Computed values

Cd4S3Se (space group R3m) was studied in N12, where its computed widest gap near the Fermi level equals 0.814 eV and its computed gap between filled and empty levels equals 0.814 eV.

A neutral Se-site vacancy (VSe) (site 2 of 2) in MgSc₅Se₆ (space group C2/m) (36-atom cell) was studied in DFT (PBEsol), where its density of states within about 0.4 eV of the Fermi level equals 0.556 states/eV per atom.

Within HSE06 hybrid DFT, substitutional Ba on the Ca site (BaCa) in SrCaO₄ (space group C2) (1 in 9) is found to have a computed widest gap near the Fermi level of 5.213 eV and a computed gap between filled and empty levels of 5.213 eV.

Within HSE06 hybrid DFT, a neutral Fe-on-Cr antisite (FeCr) in Ta₂CrFe₃ (space group R-3m) (24-atom cell, from the pure elements) (remark: doubtful: it includes the strain energy of another functional's geometry) is found to have a defect formation energy of -0.9 eV.